Computed values

When LaOBr in bilayer form is calculated with r2SCAN+rVV10 (remark: this method failed a lab check: normal stiffness), the normal stiffness is 56.0 GPa/nm.
We ran DFT-r2SCAN on Co3W2Ge [P63/mmc, no. 194] and found that its volume is 12.3 Å³/atom.
We ran r2SCAN+rVV10 on SrMg(100) (Pm-3m) deposited on NaBr(100) (Fm-3m) and found that its shortest distance across is 3.16 Å and its interface dipole is 0.821 eV.
We ran DFT-r2SCAN on CoReTi2 [Fm-3m, no. 225] and found that its density is 10.03 g/cm³, its energy above competing phases is 0 meV/atom, its cohesive energy is 5.85 eV/atom and its states at Fermi level is 0.29 per eV per atom.
We ran r2SCAN+rVV10 on TiS2(0001) (P-3m1) deposited on InF3(01-12) (R-3c) and found that its work of separation is 0.274 J/m², its shortest distance across is 2.98 Å and its interface dipole is -0.151 eV.
We ran r2SCAN+rVV10 on the Ta(110)/ThO2(111) (fluorite type) interface and found that its spacing is 1.81 Å.
We ran r2SCAN+rVV10 with HSE06 band edges on Ba4Ta2O9(0001) (P63/m) with a Xe(110) (Fm-3m) overlayer and found that its valence offset (film less substrate) is -3.37 eV and its conduction offset (film less substrate) is -2.00 eV.
When SrTiO3(100) (Pm-3m) with a TaO2(110) (P42/mnm) overlayer is calculated with r2SCAN+rVV10 with HSE06 band edges (remark: this method failed a lab check: a barrier's change between two metals on one substrate), the electron barrier is 0.136 eV and the hole barrier is 3.20 eV.
When PrCd(110) (Pm-3m) deposited on CaS(100) (Fm-3m) is calculated with r2SCAN+rVV10, the shortest distance across is 3.01 Å and the interface dipole is 0.992 eV.
We ran r2SCAN+rVV10 on the NiAl(110)/BaO(001) (rock salt type) interface and found that its spacing is 2.52 Å.
When BaO(100) (Fm-3m) deposited on La2Sn2O7(100) (Fd-3m) is calculated with r2SCAN+rVV10, the shortest distance across is 2.00 Å.
We ran r2SCAN with HSE06 band edges on PdSi on InP(110) (remark: this method failed a lab check: a barrier's change between two contacts on one III–V crystal; this method failed a lab check: a barrier's change between two nitrides or other such compounds on Si or Ge) and found that its electron barrier is 0.361 eV and its hole barrier is 0.975 eV.
When 1L-ZrSeS/1L-ZrS2 is calculated with r2SCAN+rVV10 with HSE06 band edges, the electron barrier from the lower sheet into the upper is 0.139 eV.
We ran r2SCAN+rVV10 with HSE06 band edges on Si2CN4(100) (Aea2) with a LiCl(100) (Fm-3m) overlayer and found that its valence offset (film less substrate) is -1.32 eV and its conduction offset (film less substrate) is 0.808 eV.
We ran r2SCAN+rVV10 with HSE06 band edges on Ba3V2O8(01-12) (R-3m) with a KMgF3(100) (Pm-3m) overlayer, lattice match 2 and found that its valence offset (film less substrate) is -1.53 eV and its conduction offset (film less substrate) is 2.93 eV.
We ran r2SCAN+rVV10 on InTe(110) (Fm-3m) deposited on ZnF2(110) (P42/mnm), lattice match 2 and found that its shortest distance across is 2.33 Å and its interface dipole is -0.992 eV.
When NaB13C2 [Imma, no. 74] is calculated with rev-vdW-DF2, the volume is 7.8 Å³/atom.
We ran r2SCAN+rVV10 with HSE06 band edges on Ca5P3O12F(0001) (P63/m) with a TaB2(0001) (P6/mmm) overlayer (remark: this method failed a lab check: a barrier's change between two metals on one substrate) and found that its electron barrier is 3.27 eV and its hole barrier is 4.27 eV.
When 1L-CdI2/1L-SnS2 is calculated with r2SCAN+rVV10 with HSE06 band edges, the electron barrier from the lower sheet into the upper is 1.37 eV.
When Be3Mo2B2 [C2/m, no. 12] is calculated with DFT-r2SCAN, the work of adhesion to sapphire(0001) by r2SCAN is 1.86 J/m² and the wetting ratio with sapphire(0001) by r2SCAN is 0.40.
When Cmc21 Ca3Ti2O7(100) on F-43m SiGe(110) is calculated with r2SCAN+rVV10, the work of separation is 1.10 J/m², the shortest distance across is 1.65 Å and the interface dipole is -3.58 eV.
When ML MoSSe (S side down)/Cd(0001) is calculated with r2SCAN+rVV10, the unrelaxed work of separation is 0.500 J/m², the spacing is 3.07 Å, the work function of the contact is 3.86 eV and the change of vacuum level on adding the sheet is 0.0496 eV.
When HfRu(110) (Pm-3m) deposited on BaSnO3(110) (Pm-3m) is calculated with r2SCAN+rVV10 (remark: this method failed a lab check: work of separation), the work of separation is 3.46 J/m².
When P4mm PbTiO3(210) on Pnma MoO3(100) is calculated with r2SCAN+rVV10, the work of separation is 0.555 J/m², the shortest distance across is 2.07 Å and the interface dipole is -0.661 eV.